DFT results

Calculations on CaZn10Ga2 [Fmmm] with r2SCAN yield a unscreened plasma energy of free electrons of 5.88 eV, a least unscreened plasma energy over polarisations of 5.13 eV, a lowest plasmon of 12.26 eV, a plasmonic quality −ε1/ε2 at 633 nm of 0.74, a sunlight absorbed by an opaque piece of 23 % and a daylight through a 10 nm film of 11 %.

With r2SCAN+rVV10 shifted to the HSE06 gap, we obtain for K2AgYBr6 [P21/c] an onset of direct absorption at 1 per μm of 4.82 eV, a calculated onset above band gap of 0.27 eV, an onset of direct absorption at 10 per μm of 4.99 eV, a direct absorption at 589 nm of 0.00 per μm and an efficiency of an ideal solar cell 0.5 μm thick by direct absorption of 0.0 %.

Calculations on La3Cu3Au [Imm2] with r2SCAN yield a states at the Fermi level per eV per atom of its element (La 5d) of 1.13, a states at the Fermi level per eV per atom of its element (La 4f) of 0.11, a states at the Fermi level per eV per atom of its element (Cu 3d) of 0.066 and a states at the Fermi level per eV per atom of its element (Au 5d) of 0.059.

With r2SCAN, we obtain for Sc5Hf3N8 [R-3m] a mean Bader basin volume (Sc) of 8.8 Å³, a mean Bader basin volume (Hf) of 10.8 Å³ and a mean Bader basin volume (N) of 13.3 Å³.

With r2SCAN, we obtain for La2Zn3GaAl4 [P-4m2] a colour CIELAB (L*) of 81, a colour CIELAB (a*) of 2, a colour CIELAB (b*) of -1 and a colour CIELAB (C*) of 2.

Calculations on Rb2Au2ZrSe4 [C222] with r2SCAN+rVV10 shifted to the HSE06 gap yield a refractive index at long wavelengths of 2.51, an electronic permittivity of 6.32, a refractive index at 589 nm of 2.84, a birefringence at long wavelengths of 0.088, a birefringence at 589 nm of 0.043 and an onset of direct absorption at 1 per μm of 2.01 eV.

With r2SCAN, we obtain for Ba8PdPtAg2 [P2/m] a states at the Fermi level of 0.62 per eV per atom.

Calculations on ZrCo6Ga5 [Cmmm] with r2SCAN yield a mean Bader charge (Zr) of 1.44 e, a mean Bader charge (Co) of -0.41 e and a mean Bader charge (Ga) of 0.20 e.

With r2SCAN+rVV10, we obtain for KTl2InCl6 [R-3] a mean Bader basin volume (K) of 20.7 Å³, a mean Bader basin volume (Tl) of 34.5 Å³, a mean Bader basin volume (In) of 13.3 Å³ and a mean Bader basin volume (Cl) of 32.4 Å³.

With r2SCAN, we obtain for Rh4In3Al [P4/mmm] a colour CIELAB (L*) of 75, a colour CIELAB (a*) of 0.00, a colour CIELAB (b*) of 3 and a colour CIELAB (C*) of 3.

With HSE06, we obtain for LaCuSnS3 [Pnma] a calculated least direct gap of 1.71 eV, a calculated band gap with spin-orbit coupling of 1.68 eV and a calculated least direct gap with spin-orbit coupling of 1.68 eV.

With r2SCAN+rVV10, we obtain for NaInSnS4 [I-4] an electron effective mass of 0.34 m_e.